Simulation summary

Compound & Symmetry & Functional & Average DOS within approximately ±0.2 eV of the Fermi level [states/eV per atom] \\
\hline
Cr3Si & Pm-3n & LDA (VWN) & 0.691 \\
ZnCu & R-3m, rhombohedral & vdW-DF-cx & 0.273 \\